Calculations on Na3PS2Se2 (P2_1) with PBEsol yield a formation energy per atom of -0.83 eV per atom.
With PBE, we obtain for V_Ga^{0} (site 4 of 6) in Ga6PAs2Sb3 (Pm) (supercell of 24 atoms) an average outward relaxation of the first-neighbor shell around the defect of -0.285 angstrom and a maximum displacement of a host atom from its unrelaxed position of 0.776 angstrom.
Calculations on Cd_Ga (site 1 of 4) in a sheet of In2Ga4SeS5 (substitution level 1/12) with HSE03 yield a calculated largest energy gap near the Fermi level of 1.443 eV, a calculated HOMO-LUMO energy gap ΔEHL of 0.763 eV, a total spin moment per cell of 1 Bohr magnetons and a largest local magnetic moment (spin contribution) of 0.183 Bohr magnetons.
With PBE+D3, we obtain for rock-salt MgS (Fm-3m) a calculated largest energy gap near the Fermi level of 2.751 eV and a calculated HOMO-LUMO energy gap ΔEHL of 2.751 eV.
Calculations on V_O^{0} (4-fold site) in KLiTa2O6 (R3) (30 atoms per supercell, pure elements as reference) with PBEsol yield an energy of formation of 6.08 eV.
Calculations on BaSnO2 (P2_1/c) with SevenNet-l3i5 (machine-learned potential) yield a Hill-averaged shear modulus GH of 19.66 GPa and an E_Hill of 51.10 GPa.
With PBE, we obtain for a (001)-oriented rutile hafnium dioxide surface (4.8 Å thin film) an average nearest-neighbor distance of 1.999 angstrom, a geometric slab thickness excluding atomic radii of 3.088 angstrom and a smallest interatomic separation of 1.980 angstrom.
With r2SCAN, we obtain for a (001) slab of thorium digermanide (approximately 10 Å thick, with Hf on the outermost Th sites) a vacuum work function of 4.32 eV.
With r2SCAN, we obtain for a (110)-oriented zirconium disilicide surface (Fddd) (6.6 Å thin film) a surface formation energy of 2.03 J m⁻².
With PBE, we obtain for FeSeS (Pmn2_1) a hole effective mass (harmonic mean over directions) of 0.782 m0.
Calculations on NaLiI6O16 (P-4) with r2SCAN yield a formation energy per atom of -0.59 eV per atom.
With PBE0@PBE, we obtain for a (010)-oriented ordered ZnS0.75Se0.25 surface (Cm) (3.8 Å thin film) an E_vac − E_VBM of 7.40 eV.
With r2SCAN+SOC, we obtain for the (10-10) surface of TaN (P63/mmc) (7.7 Å film) an electronic density of states near the Fermi level (within about 0.2 eV) of 0.383 states/eV per atom.
Calculations on Nb2Cr2CN (P4mm) with LDA yield a formation energy per atom of -0.71 eV per atom.
With rev-vdW-DF2, we obtain for ruthenium tribromide (P6_3/mcm) ((0001) biaxial strain, ε∥ = +1.2%) (remark: doubtful) an electronic density of states near the Fermi level (within about 0.4 eV) of 0.601 states/eV per atom.
With r2SCAN, we obtain for a (001)-oriented MgHf2O5 surface (Cmcm) (10.4 Å thin film) an average nearest-neighbor distance of 1.954 angstrom, a geometric slab thickness excluding atomic radii of 9.299 angstrom and a smallest interatomic separation of 1.831 angstrom.